Computed values

r2SCAN gives a hydroxyl's H at interstitial H (charge +1) in amorphous InGaZnO4 of low density (5.24 g/cm³) (remark: such values missed their lab check, which had only other elements; a learned potential made the glass; some sites aren't minima in HSE06; some sites include a lasting rearrangement of the glass) a magnitude of the ²H NQCC C_Q, 6-site average for O–H groups bound through O to 2 In and 1 Zn of 0.263 MHz, a magnitude of the ²H NQCC C_Q, 3-site average for O–H groups bound through O to 1 In and 1 Ga of 0.264 MHz, a size of the quadrupole coupling C_Q of ²H (mean over the 3 sites where its O is bonded to 1 In, 1 Ga and 1 Zn) of 0.271 MHz and a magnitude of the ²H NQCC C_Q, 3-site average for O–H groups bound through O to 1 In and 2 Zn of 0.288 MHz.